With MGGAC, we obtain for ScHf2In3 [Cmmm] a calculated band gap of 0.00 eV. With TPSS, we obtain for WO3 [P4/nmm] a calculated band gap of 0.69 eV. When WO3 (phase not stated) is measured, the band gap is 2.8 eV (orthorhombic).